H-terminated Si(001)-(2×1) under +3.0% in-plane strain, neutral S atom on Si's site, 2.51 nm² cell by r²SCAN+rVV10 (remark: includes a rearrangement of the surface) => mean length of the S atom's bonds to the host (in the second atomic layer) 2.30 Å, mean length of the S atom's bonds to the host (in the third atomic layer (between the dimer rows)) 2.39 Å, mean length of the S atom's bonds to the host (in the fourth atomic layer (between the dimer rows)) 2.39 Å